First-principles data

According to RPBE//rev-vdW-DF2, the reaction cyclo[CCCH2CH2CH(O)CH]* → CCH2CH2CH(O)CHC* on W(110) has an activation barrier from the adsorbed reactant of 0.89 eV.
At the transition-state theory on RPBE//r2SCAN+rVV10 level, the etch step Br2(g) → Br (near the surface, with no covalent bond to it) + Br (on its neighbour Si), with none of the surface's bonds parted, where Br isn't free, but shares its unpaired electron with Br, 2.9 Å away (the first reaction of Br2 near the Si-Si back bond of (*Si)2(*SiBr)SiBr) on Br-terminated Si(100)-(2×1), one Br per dimer atom (1.18 nm² surface cell) (remark: r2SCAN+rVV10 missed its lab check on barriers; a higher saddle may lie on the way; a lower path may exist; a spin crossing wasn't calculated; a structure isn't fully relaxed; another bond may react more easily; the saddle may be that of another motion) shows a log10 of the rate of crossing the barrier in s⁻¹ (from the gas at 1 Torr, per free site, 25 °C) of -36.0, a log10 of the rate of crossing the barrier in s⁻¹ (from the gas at 1 Torr, per free site, 250 °C) of -19.4 and a log10 of the rate of crossing the barrier in s⁻¹ (from the gas at 1 Torr, per free site, 600 °C) of -10.3.